First-principles data

[r2SCAN meta-GGA] a-Hf-La-Zr-O (cation ratio Hf:La:Zr = 49:27:24) (remark: a learned potential made the glass): low-frequency dielectric constant = 22.0
[r2SCAN meta-GGA] a-La-Ta-Ti-Ge-O (cation ratio La:Ta:Ti:Ge = 33:29:20:18) (remark: a learned potential made the glass): low-frequency dielectric constant = 19.1
[r2SCAN meta-GGA] a-Zn-In-Al-O (cation ratio Zn:In:Al = 66:25:9) (remark: a learned potential made the glass): low-frequency dielectric constant = 14.1
[r2SCAN with HSE06's shift] a-Sn-Ga-In-Al-O (cation ratio Sn:Ga:In:Al = 41:27:18:14) (remark: a learned potential made the glass): index of refraction (n) for 633 nm light = 1.990
[r2SCAN meta-GGA] a-La-Ti-O (cation ratio La:Ti = 61:39) (remark: a learned potential made the glass): low-frequency dielectric constant = 25.3
[r2SCAN with HSE06's shift] amorphous Sb20Ge10Se70 (remark: a learned potential made the glass): index of refraction (n) for 1550 nm light = 2.886
[r2SCAN+rVV10] a-Zr25.9Hf8.6O58.3N7.2 (remark: a learned potential made the glass): ρ = 6.579 g/cm^3, E = 148 GPa, mean coordination of the cations = 6.40, mean bond length = 2.134 Å, formation energy = -3.43 eV per atom
[r2SCAN meta-GGA] amorphous Si50Al32Y18 oxynitride with 47% N (remark: a learned potential made the glass): low-frequency dielectric constant = 10.2
[r2SCAN+rVV10] a-La-Zr-Hf-O (cation ratio La:Zr:Hf = 50:40:10) (remark: a learned potential made the glass): ρ = 6.265 g/cm^3, E = 105 GPa, mean coordination of the cations = 6.61, mean bond length = 2.315 Å, formation energy = -3.73 eV per atom
[r2SCAN+rVV10] amorphous Sn34Ga28Zn26Si12 oxide (remark: a learned potential made the glass): ρ = 5.444 g/cm^3, E = 102 GPa, mean coordination of the cations = 4.89, mean bond length = 1.959 Å, formation energy = -1.94 eV per atom
[r2SCAN with HSE06's shift] a-Ti-Ta-Ge-O (cation ratio Ti:Ta:Ge = 67:22:11) (remark: a learned potential made the glass): computed optical band gap Eg from the Tauc plot = 4.19 eV, index of refraction (n) for 633 nm light = 2.274
[r2SCAN+rVV10] a-Hf-Ti-Y-Al-O (cation ratio Hf:Ti:Y:Al = 45:24:23:8) (remark: a learned potential made the glass): ρ = 6.802 g/cm^3, E = 138 GPa, mean coordination of the cations = 6.07, mean bond length = 2.102 Å, formation energy = -3.63 eV per atom
[r2SCAN with HSE06's shift] a-Ta-Si-Nb-O (cation ratio Ta:Si:Nb = 66:26:8) (remark: a learned potential made the glass): computed optical band gap Eg from the Tauc plot = 4.69 eV, index of refraction (n) for 633 nm light = 1.941
[r2SCAN+rVV10] a-Hf-La-Nb-Sr-O (cation ratio Hf:La:Nb:Sr = 33:28:22:17) (remark: a learned potential made the glass): ρ = 6.565 g/cm^3, E = 90.1 GPa, mean coordination of the cations = 6.41, mean bond length = 2.283 Å, formation energy = -3.51 eV per atom
[r2SCAN+rVV10] amorphous germanium-antimony-tellurium-selenium (11 at.% Ge, 25 at.% Sb, 37 at.% Te and 27 at.% Se) (remark: a learned potential made the glass): ρ = 5.376 g/cm^3, E = 19.6 GPa, mean coordination number = 2.62, mean bond length = 2.708 Å, formation energy = -0.0733 eV per atom
[r2SCAN with HSE06's shift] a-Bi-Zr-Hf-O (cation ratio Bi:Zr:Hf = 36:35:29) (remark: a learned potential made the glass): computed optical band gap Eg from the Tauc plot = 3.53 eV, index of refraction (n) for 633 nm light = 2.293